With HSEsol, we obtain for the (110) surface of Ti3W2Zn (P4/mmm) (4.5 Å film) (remark: doubtful: it includes the strain energy of another functional's geometry) a surface energy σ of 2.6 J/m2.

With HSE12, we obtain for a (11-20) slab of Au4In2Sb (R-3m) (7.2 Å film) (remark: doubtful: it includes the strain energy of another functional's geometry) a surface energy σ of 0.5 J/m2.

With DFT-PBEsol, we obtain for a (100) slab of CoNiCu (P4/nmm) (6.2 Å film) a surface energy σ of 2.5 J/m2.

With r2SCAN+rVV10, we obtain for the (110) surface of NbFeIrAl (F-43m) (4.3 Å film) (remark: doubtful: it includes the strain energy of another functional's geometry) a surface energy σ of 2.4 J/m2.